Calculated properties

Within DD-RSH-CAM, Nb on Al's site in rhombohedral LaAlO3 [R-3c] is found to have a closest niobium–oxygen distance, charge state -1 of 2.10 Å and a magnitude of the Nb displacement from its lattice site for defect charge -1 of 0.00 Å.